Simulation summary

| formula | symmetry | method | result |
|---|---|---|---|
| LiSrIrH6 | F-43m | DFT-r2SCAN | mean net atomic charge of Li from Bader analysis 0.92 e; mean net atomic charge of Sr from Bader analysis 1.53 e; mean net atomic charge of Ir from Bader analysis -0.08 e; mean net atomic charge of H from Bader analysis -0.39 e |
| CoNiSb6 | C2/m | DFT-r2SCAN | cobalt 3d occupation number per atom 8.1; band center ε_3d − EF of occupied Co states -2.14 eV; nickel 3d occupation number per atom 8.9; band center ε_3d − EF of occupied Ni states -2.78 eV; antimony 5s occupation number per atom 1.7; band center ε_5s − EF of occupied Sb states -9.74 eV |
| Pb2Cu(AsO4)2 | C2/m | r²SCAN+U | cell volume per atom 16 Å3/atom |
| La11Cu4Al9 | Cmmm | DFT-r2SCAN | DOS at EF 0.60 per eV per atom |
| MgCr2S4 | Fd-3m | GW (G0W0@r²SCAN) | theoretical band-gap energy 2.5 eV |
| KTcBr3 | C2/m | r²SCAN+rVV10 | distance between nearest technetium atoms 2.11 angstrom; shortest Tc–Br bond length 2.53 angstrom; shortest K–Br bond length 3.29 angstrom |
| C8H10Ag2N6O4S | C2/c | r²SCAN+rVV10 | energy offset between the first and second valence bands 0.00 eV |
| glaserite-type Tl2MoO4 | P-3m1 | DFT-r2SCAN | theoretical band-gap energy 3.4 eV |
| C15H13NO5 | P1 | r²SCAN+rVV10 | average Bader volume of C 9.6 Å³; average Bader volume of H 6.0 Å³; average Bader volume of O 15.7 Å³; average Bader volume of N 7.1 Å³ |
| Zr2CS MAX phase | P63/mmc | DFT-r2SCAN | interband contribution to ε2 at 0.5 eV 45; interband contribution to ε2 at 0.75 eV 41; interband contribution to ε2 at 1 eV 36; interband contribution to ε2 at 1.25 eV 30; interband contribution to ε2 at 1.5 eV 20; interband contribution to ε2 at 2 eV 11 |
| YRuAl | Pnma | DFT-r2SCAN | volume-normalised absorption cross-section of a small spherical particle in water over 400–700 nm 15 μm²/μm³; volume-normalised absorption cross-section of a small spherical particle in water over 700–1350 nm 3.6 μm²/μm³ |
| La2Rh3In5 | Cmc21 | DFT-r2SCAN | indium 5s occupation number per atom 1.1; band center ε_5s − EF of occupied In states -5.70 eV; indium 5p occupation number per atom 1.9; band center ε_5p − EF of occupied In states -2.73 eV |
| Cs2MgSiS4 | Fddd | r²SCAN+rVV10 | theoretical minimum direct band gap 3.76 eV |
| Ti4AuAlN2 | P-6m2 | DFT-r2SCAN | interband contribution to ε2 at 0.5 eV 51; interband contribution to ε2 at 0.75 eV 57; interband contribution to ε2 at 1 eV 44; interband contribution to ε2 at 1.25 eV 35; interband contribution to ε2 at 1.5 eV 33; interband contribution to ε2 at 2 eV 18 |
| WCl3 | P1 | r²SCAN+U+rVV10 | tungsten 5d occupation number per atom 4.5; occupied W 5d band center relative to the valence band maximum -3.30 eV; chlorine 3p occupation number per atom 5.3; occupied Cl 3p band center relative to the valence band maximum -3.09 eV |
| SrCa2ZnO4 | Cmcm | DFT-r2SCAN | average Bader volume of Sr 16.9 Å³; average Bader volume of Ca 11.6 Å³; average Bader volume of Zn 10.2 Å³; average Bader volume of O 15.6 Å³ |
| Ag3Au2Zn2 | Immm | DFT-r2SCAN | elastic constant C11 128 GPa; elastic constant C12 90.9 GPa; elastic constant C13 81.5 GPa; elastic constant C22 152 GPa; elastic constant C23 118 GPa; elastic constant C33 164 GPa |
| RbTlCuI3 | Cmcm | r²SCAN+rVV10 | E_f -0.8 eV per atom |
| ThTcAl | Pnma | DFT-r2SCAN | interband contribution to ε2 at 3 eV 22; interband contribution to ε2 at 5 eV 11 |
| HfV6Ge6 | P6/mmm | DFT-r2SCAN | mean imaginary part of the interband dielectric function from 800 to 2500 nm 42 |
| Li3Al2VO6 | C2/m | r²SCAN+U | me* at 7° from a 6.7 m₀; conduction-band effective mass along b 20 m₀ |
| SrNbIr2Al | I-4m2 | DFT-r2SCAN | cell volume per atom 20 Å3/atom |
| Ag6AuSb | P-1 | DFT-r2SCAN | DOS at EF 0.22 per eV per atom |
| Tl2AgCuF8 | P-1 | r²SCAN+U | copper 3d occupation number per atom 9.1; band center ε_3d − EF of occupied Cu states -4.96 eV; fluorine 2p occupation number per atom 5.6; band center ε_2p − EF of occupied F states -4.96 eV |